Compound; Theory; Height of Ir above the clean surface's top atoms [Å]; Displacement of Ir from the lattice site [Å]; Distance from Ir to the nearest Rh [Å]; Bader charge of Ir [e]; Largest displacement of a host atom [Å]
Ir in place of one Rh atom in the top plane of the Rh(111) surface; rev-vdW-DF2; -0.03; 0.03; 2.64; -0.16; 0.02